According to r2SCAN meta-GGA, tetragonal Pb2ZrTiO6 (P4mm, no. 99) has a spontaneous polarisation of 90.2 μC/cm², a switching barrier upper bound of 39.6 meV/atom, a polar well depth upper bound of 39.6 meV/atom, an ideal switching field upper bound of 8.0 MV/cm and a non-polar reference's energy above the crystal of 39.6 meV/atom. In experiments on PbZr0.5Ti0.5O3 (alloy), the spontaneous polarisation is 35.7 μC/cm² (film, on platinum, annealed at 700 C).

According to r2SCAN and r2SCAN+rVV10, monoclinic C14H10O6U (C2/m, no. 12) has an electronic permittivity of 3.10, an ionic permittivity of 1.27, a refractive index of 1.76, a birefringence of 0.335, a reflectance below the gap of 0.076 and an electronic polarisability of 32.1 Å³ per formula unit.

According to r2SCAN and r2SCAN+rVV10, orthorhombic C6H6CuN5 (Pmmn, no. 59) has a highest polar longitudinal frequency of 3107 cm-1.

According to r2SCAN meta-GGA, Zn5TeSe4 (I-4m2) has a mean phonon frequency (Zn) of 144 cm-1, a mean phonon frequency (Te) of 123 cm-1 and a mean phonon frequency (Se) of 158 cm-1.

According to r2SCAN+rVV10, hexagonal VWSe2S2 (P-6m2, no. 187) (for T = 300 K) has a lattice thermal conductivity of 56 W/(m K), an isotopically pure lattice thermal conductivity of 65 W/(m K), a lattice thermal conductivity in 100 nm grains of 20 W/(m K), a lattice thermal diffusivity of 29 mm²/s, an isochoric heat capacity of 1.90 MJ/(m³ K) and a heat capacity weighted anharmonic linewidth percent of frequency of 0.46.

At the r2SCAN+U level, α-Co2P2O7 shows a rms displacement at 298 K (Co, a) of 0.074 Å, a rms displacement at 298 K (Co, b) of 0.071 Å, a rms displacement at 298 K (Co, c) of 0.088 Å, a rms displacement at 298 K (P, a) of 0.063 Å, a rms displacement at 298 K (P, b) of 0.066 Å and a rms displacement at 298 K (P, c) of 0.067 Å.

According to r2SCAN meta-GGA, hexagonal TaZn2 (P63/mmc, no. 194) has a thermal pressure at 300 K (a) of 5.0 MPa/K, a thermal pressure at 300 K (b) of 5.0 MPa/K and a thermal pressure at 300 K (c) of 5.3 MPa/K.

According to HSE06 + spin-orbit coupling, hole transport in rhombohedral BaCa2V2O8 (R-3, no. 148) (remark: The holes are so heavy that they may hop rather than move in bands, which the calculation assumes) has a Seebeck coefficient at 900 K (doping 1e+18 per cm³) of 900 μV/K, a Seebeck coefficient at 900 K (doping 1e+19 per cm³) of 702 μV/K, a Seebeck coefficient at 900 K (doping 1e+20 per cm³) of 504 μV/K and a Seebeck coefficient at 900 K (doping 1e+21 per cm³) of 305 μV/K.

At the r2SCAN+U level, MnAlO(PO4) (P21/c) (at 300 K) shows a frequency below which heat is carried (50%) of 59 cm-1 and a frequency below which heat is carried (90%) of 185 cm-1.

At the r2SCAN meta-GGA level, monoclinic Bi2IrO6 (Pc, no. 7) shows a rms displacement at 298 K (O, a) of 0.096 Å, a rms displacement at 298 K (O, b) of 0.087 Å and a rms displacement at 298 K (O, c) of 0.092 Å.

At the HSE06 + spin-orbit coupling level, hole transport in orthorhombic K2SnO2 (P212121, no. 19) shows a highest power factor over relaxation time (300 K) of 4.9 ×10¹⁰ W/(m K² s), a highest power factor over relaxation time (600 K) of 10 ×10¹⁰ W/(m K² s) and a highest power factor over relaxation time (900 K) of 13 ×10¹⁰ W/(m K² s).

At the r2SCAN meta-GGA level, orthorhombic ordered Ba1.5Ca0.5Si (Ibam, no. 72) (for T = 300 K) shows a frequency below which heat is carried in 100 nm grains (50%) of 46 cm-1 and a frequency below which heat is carried in 100 nm grains (90%) of 150 cm-1.

According to HSE06 hybrid DFT, hole transport in tetragonal double perovskite Ba2HoTaO6 has a Seebeck coefficient at 600 K (doping 1e+18 per cm³) of 830 μV/K, a Seebeck coefficient at 600 K (doping 1e+19 per cm³) of 632 μV/K, a Seebeck coefficient at 600 K (doping 1e+20 per cm³) of 433 μV/K and a Seebeck coefficient at 600 K (doping 1e+21 per cm³) of 236 μV/K.

At the PBEsol+U level, tetragonal RuAsO4 (I41md, no. 109) shows an electronic permittivity of 8.54, an ionic permittivity of 12.8, a refractive index of 2.92, a birefringence of 0.163, a reflectance below the gap of 0.240 and an electronic polarisability of 10.3 Å³ per formula unit.

According to r2SCAN meta-GGA, monoclinic Sr6Sc2Al4O15 (C2, no. 5) (remark: signs depend on the cell's orientation) has a piezoelectric stress coefficient (e34) of 0.10 C/m² and a piezoelectric stress coefficient (e36) of 0.11 C/m².

According to r2SCAN meta-GGA, Pt5TlSi (P4/mmm) has a highest phonon frequency of 368 cm-1, a mean phonon frequency of 135 cm-1, a Debye temperature of the mean phonon frequency of 259 K, a widest phonon gap of 142 cm-1, a zero point energy of 25.1 meV/atom and an isochoric specific heat at 298 K of 0.138 J/(g K).